First-principles data

Q: What does r²SCAN give for a Hf-for-Y substitution (Hf_Y) in YRhZn4 [F-43m, #216] (1 of 4 replaced)?
A: The lattice constant a is 7.157 Å, the mean distance from the doped site to its 16 nearest neighbours is 2.927 Å and the change in volume per atom is -0.992 %.

Q: What does GGA-PBEsol give for Mg2ZnCdS3Se [P4/mmm, #123]?
A: The elastic Debye temperature is 395.5 K.